Task: estimate the r2SCAN meta-GGA result for Bi2Ni2Pr (P4/nmm).
Answer: average volume per atom 22 A^3/atom

Task: estimate the r2SCAN+rVV10 result for the (110) surface of Yb4Sb2O (I4/mmm).
Answer: E_vac − EF 2.4 eV

Q: What does r2SCAN meta-GGA give for TiN: the TiN(001) surface with 1 N, 1 Si and 1 Ti added, structure 2f2491?
A: The energy relative to the starting structure is -3.93 eV.

Q: What does r2SCAN meta-GGA give for NiSbAs (Pca21)?
A: The net spin moment is 0.0 μB/atom.